Calculated properties

polar o-Hf$_{0.5}$Zr$_{0.5}$O$_{2}$ co-doped on the cation sublattice with Sc (9.38%) and V (9.38%), stress-free, one quasi-random Hf13Zr13Sc3V3O64 cell, single domain, axis 1 the long one and 3 along the polarization as counted from fluorite by DFT (LDA) (remark: not checked against measurements; functionals disagree widely) -> d$_{33,f}$ with in-plane substrate clamping, along c -4.73 pm/V
gas-phase ligand exchange between SiBr(CH$_{3}$)$_{3}$ and Al(CH$_{3}$)$_{3}$ to form Si(CH$_{3}$)$_{4}$ and Al(CH$_{3}$)$_{2}$Br by ωB97X-D3(BJ) -> length of the reacting Si–Br bond in the first reactant 2.24 angstrom, Mayer bond order of the reacting Si-Br bond in the first reactant 1.06, Si Hirshfeld charge (first reactant) 0.37 e, internuclear distance of the reacting Al–C bond in the second reactant 1.96 angstrom, MBO(Al–C) for the reacting bond in the second reactant 1.05, Hirshfeld atomic charge q(Al) in the second reactant 0.59 e
ζ-Nb$_{2}$O$_{5}$, Ni substituting for Nb ($\mathrm{Ni_{Nb}}$) by r²SCAN with HSE06 band edges (remark: less sure for a partly filled d or f shell; a charge may not be stable; the host's gap is unsure; this method missed its lab check) -> (1−/2−) double acceptor level above the valence band 1.79 eV, (1−/2−) double acceptor level below the conduction band 2.27 eV, (2−/3−) triple acceptor level above the valence band 1.97 eV, (2−/3−) triple acceptor level below the conduction band 2.09 eV
(0001) surface of α-quartz SiO$_{2}$ bearing 9.7 geminal silanols per nm², band of the rock of CH3 bonded to Si (mixed with the antisymmetric Si-C stretch of CH3 bonded to Si; the 2nd highest in wavenumber of 3 such; 2 modes per cell) at the reacting site after the step O-H* + SiMe3(NMe2) → O-SiMe3* + HNMe2, 1.4 nm² cell by DFT-PBEsol (remark: not checked against measurements; the product may have lower forms) -> I$_{IR}$ per cell (E ⊥ surface) 2.6 km/mol
amorphous In-Ga-Zn oxide (In:Ga:Zn = 1:1:2), Zn atom (bonded to 4 O; 2.78 Å from the defect) at an O vacancy with one H 2.2 Å away (charge -1; as H on metal; the missing O was bonded to 2 Ga and 1 Zn; the metals nearest to the vacant site are Ga at 1.6 Å, Zn at 1.7 Å, Ga at 2.7 Å, Zn at 3.1 Å and Zn at 3.2 Å) by HSE06 on r²SCAN geometries (remark: such values missed their lab check; a learned potential made the glass; metals trap two of the electrons, and in HSE06 such forms are almost never as stable as charge +1; includes a lasting rearrangement of the glass) -> C_Q (e²qQ/h) of ⁶⁷Zn 11.0 MHz
SiH$_{2}$I$_{2}$ adsorbed on silicon-terminated IrSi(011) (lattice axes b < a < c) with a precoverage of 8.3 I per nm², 1.57 nm² cell by rev-vdW-DF2 -> internal I-Si bond length of the adsorbate 2.46 angstrom, internal Si-H bond length of the adsorbate 1.49 angstrom
the reaction (CH3)2NNH2* → CH3N(CH2)NH2* + H* on Ir(111) precovered with 1.9 (MeCp) per nm², 1.61 nm² cell by optB88-vdW//rev-vdW-DF2 (remark: the same calculation in rev-vdW-DF2 missed its lab check on clean surfaces' barriers) -> forward activation barrier from the adsorbed reactant 0.92 eV
adsorbed Mn monomer on compressively strained Rh(111) (3%, biaxial) by RPBE (remark: the same calculation in r2SCAN+rVV10 missed its lab check on metal adatoms) -> E$_{ad}$, free-atom reference (negative for exothermic adsorption) -3.016 eV
cubic diamond (C), Co on a lattice site ($\mathrm{Co_{C}}$), net spin 2 μB at charge -1 and 3 μB at charge -2 by DD-r²SCAN (remark: such values missed their lab check) -> luminescence band width at 0 K for capture of an electron by the defect with charge -1 0.27 eV, emission linewidth at 0 K for hole capture by the -2 charge state 0.25 eV
amorphous In-Ga-Zn-O (In:Ga:Zn = 3:1:1), In atom (bonded to 6 O; 3.46 Å from the defect) at an O vacancy with one H 4.0 Å away (charge -1; as H on metal; the missing O was bonded to 2 In and 2 Zn; the metals nearest to the vacant site are Ga at 1.6 Å, In at 1.6 Å, Zn at 2.1 Å, Ga at 3.2 Å and Zn at 3.4 Å) by LAK on r²SCAN geometries (remark: such values missed their lab check, which had only other elements; a learned potential made the glass; it may ionize in a larger cell; metals trap two of the electrons, and in HSE06 such forms are almost never as stable as charge +1) -> indium-115 quadrupolar coupling C_Q -237 MHz
bare (110) face of GaAs, N atom (bonded to 2 C and Si, and to Ga of the surface) of intact adsorbed SiMe2(NMe2)2, coverage 0.74 per nm² by r²SCAN ΔSCF on r²SCAN+rVV10 geometries (remark: its lab check passed, but had no case like this) -> BE(N 1s) relative to E$_{vac}$ of the surface prior to adsorption (single-line experimental calibration) 404.35 eV
GaN/SiO$_{2}$ heterostructure formed on the polar surfaces of GaN, N atom (bonded to 1 Si at 1.70 Å and 3 Ga at 2.03 to 2.08 Å; bonded to the added Si; 1.3 Å into the GaN from the interface at the Ga face (0001) of GaN) at a Ga dangling bond (backed by three N) with Si in place of the Ga (charge +2; 1.3 Å into the GaN from the interface at the Ga face (0001) of GaN) in a stack by HSE06 ΔSCF (remark: atoms' shifts narrowly missed their lab check; one small model of the interface) -> N 1s core-level shift relative to the mean binding energy inside defect-free GaN 1.47 eV
ordered Hf$_{0.5}$Zr$_{0.5}$O$_{2}$ [Pc], complex of Sr substituting for Hf and La substituting for Zr ($\mathrm{Sr_{Hf}}$–$\mathrm{La_{Zr}}$), polar orthorhombic phase, Hf and Zr in alternate (001) planes, charge 0, spin 1/2, about C1 symmetry, nucleus: O with 1 Zr at 2.03 Å, 1 Hf at 2.07 Å, 1 O at 2.26 Å and 1 La at 2.59 Å, 2.26 Å from the atom with the most spin by DFT-HSE06 (remark: the defect's images may have set the spin's place) -> ¹⁷O principal hyperfine coupling constant (smallest in magnitude) 19.6 MHz, intermediate-magnitude principal value of the ¹⁷O hyperfine tensor 20.7 MHz, largest-magnitude principal value of the ¹⁷O hyperfine tensor -187 MHz, core spin-polarisation contribution to A$_{iso}$(¹⁷O) 59.4 MHz
Pt(111) slab with a p(2×2) array of O adatoms in threefold fcc positions (¼ monolayer), surface Pt atom (bonded to 9 Pt, and to C of the adsorbate; 1.0 Å below the adsorbate-free surface's top heavy atom; one of 2 alike) beside the adsorbed product of the step Ru(dmbd)(CO)3 → C9H9O3Ru* + H* (Ru(dmbd)(CO)3 dissociates at a C-H bond of one of the diene's methyls; dmbd = 2,3-dimethylbutadiene), coverage 0.94 per nm² by r²SCAN on r²SCAN+rVV10 geometries (remark: the program warned about the relaxation's electronic state; the product may have lower forms) -> Q$_{Bader}$ of Pt (ground state) 0.03 e, Bader charge on core-ionised Pt, counting the hole's positive charge 0.10 e
(Ba, Hf) co-substituted perovskite CaTiO$_{3}$ (6 Ba on Ca sites and 6 Hf on Ti sites per 8 formula units), one quasi-random cell, stress-free, space group P1, pseudocubic axes a ≤ b ≤ c by PBEsol on r²SCAN+rVV10 geometries (remark: not checked against measurements) -> average Born effective charge of Ca along the a axis 2.60 e, average Z*$_{bb}$(Ca) 2.64 e, average c-axis Born charge of calcium 2.46 e, average Born effective charge of Ba along the a axis 2.75 e, average Z*$_{bb}$(Ba) 2.74 e, average c-axis Born charge of barium 2.75 e
perovskite BaZrO$_{3}$:Sc,Ta (1 Sc_Zr + 1 Ta_Zr per 8 f.u.), lowest arrangement found, stress-free, space group P2/m, pseudocubic axes a ≤ b ≤ c, single domain at 0 K and fixed strain by DFT (LDA) (remark: not checked against measurements; its symmetry isn't settled) -> large-signal ε$_{r}$ (E ∥ a, ±1 MV/cm) 52.8, induced dipole moment per unit volume along a at 1 MV/cm 4.59 μC cm⁻², energy storage density at 1 MV/cm along the a axis 2.28 J/cm³
hydroxylated bixbyite Y2O3(111), with 3.1 bridging OH per nm², adsorbed product of the step O-H* + AlMe3 → O-AlMe2* + CH4, coverage 0.52 per nm² by r²SCAN on r²SCAN+rVV10 geometries (remark: the product may have lower forms) -> vacuum level (VL) shift due to the adsorbate, referenced to the adsorbate-free surface 0.63 eV
bare Cu(110), ordered monolayer of the thiol C12H26S (R-SH → RS* + ½ H2, R = dodecyl), 4.46 molecules per nm², 2 per cell by BEEF-vdW on rev-vdW-DF2 geometries (remark: not checked against measurements) -> substrate workfunction (WF) before SAM deposition 4.65 eV
amorphous In-Ga-O with In:Ga = 3:1, In atom (bonded to 5 O at 2.04 to 2.31 Å), defect-free, quenched sample 7 by DFT-r2SCAN (remark: such values missed their lab check, which had only other elements; a learned potential made the glass; the sign means little, as η is near 1) -> indium-115 quadrupolar coupling C_Q -157 MHz, electric field gradient asymmetry parameter 0.90
reaction ScCp2Cl* → Sc(cyclo[CCHCHCHCH])CpCl* + H* on Sc/Si-terminated ScSi(010) (axes c < a < b) by harmonic transition-state theory on r²SCAN+rVV10//rev-vdW-DF2 (remark: the same calculation in rev-vdW-DF2 missed its lab check on barriers) -> 200 °C forward rate constant, log10(k/s⁻¹) 7.6, 300 °C forward rate constant, log10(k/s⁻¹) 8.6, 400 °C forward rate constant, log10(k/s⁻¹) 9.3, log10 of the reverse rate coefficient in s⁻¹ per surface site at 300 °C, for unit coverages of the reacting species 2.4, log10 of the reactive sticking probability at 300 °C 0.0
C vacancy near the SiO$_{2}$/4H-SiC(1-100) interface, 0.2 Å into the 4H-SiC from interface 1, at a site bonded to 1 O + 3 Si, Fermi level at the VBM of 4H-SiC, against graphite by DFT-r2SCAN (remark: one site in one model; the defect moves or rebonds away from this site; its rebonding leaves an atom further out short of a bond; not checked against measurements) -> defect formation energy E$_{f}$ for q = +1 -3.36 eV, defect formation energy E$_{f}$ for q = 0 -2.22 eV, defect formation energy E$_{f}$ for q = -1 1.11 eV
wurtzite ZnO, Co substituting for Zn ($\mathrm{Co_{Zn}}$), charge +1, 4 unpaired electrons, no free-carrier scattering, averaged over directions by r²SCAN + T-matrix and Boltzmann transport (remark: this method missed its lab check on dopants that give free carriers; the defect's scattering is probably a little low; leaves out scattering by the defect's spin or reorientation; the change in the bonds probably reaches beyond the atoms calculated) -> critical defect density n$_{c}$ for a 10% loss of lattice thermal conductivity (LTC) at room temperature 1.1e+20 cm⁻³
ZrN [Fm-3m], free-standing 1.13 nm thick (110) film, 7 atomic layers, 300 K, current along [1-10] by DFT-r2SCAN (remark: not checked against measurements; magnetic here, unlike the bulk, perhaps spuriously) -> ballistic conductance per unit width 10.7 G₀/nm, ballistic Landauer conductance per cross-sectional area G/A 0.733 ×10¹⁵ S/m², per-area ballistic conductance ratio (G/A)/(G/A)_bulk 0.650, σ/σ$_{bulk}$ (same constant τ) 0.394, majority-spin fraction of the ballistic conductance 54 %
amine-functionalized monoclinic HfO$_{2}$(001) bearing 3.8 bridging NH$_{2}$ and 3.8 bridging OH groups per square nanometer, surface Hf atom (bonded to 5 O and N, and to S of the adsorbate; 1.3 Å below the adsorbate-free surface's top heavy atom) beside intact adsorbed H2S, coverage 0.95 per nm² by r²SCAN on r²SCAN+rVV10 geometries (remark: the surface is metastable, as it has a lower form) -> Q$_{Bader}$ of Hf (ground state) 2.58 e, Bader charge on core-ionised Hf, counting the hole's positive charge 2.69 e